Sr2TeI2 (P-3m1, trigonal), Se dopant on a Te site (Se_Te), 1 in 7 by rVV10 => calculated max. energy gap near EF 2.588 eV, calculated energy gap between occupied and unoccupied states 2.588 eV
TiSiC2 (P-4m2, tetragonal) by hybrid DFT (HSE06) => calculated max. energy gap near EF 1.639 eV, calculated energy gap between occupied and unoccupied states 1.639 eV